Sr2Rh5As4 (Fmmm); r²SCAN; mean Bader charge (Sr): 1.44 e; mean Bader charge (Rh): -0.40 e; mean Bader charge (As): -0.22 e
Mg2Pd3In5 (Cmc21); r²SCAN; resistivity times mean free path along worst axis: 25.8 ×10⁻¹⁶ Ω m²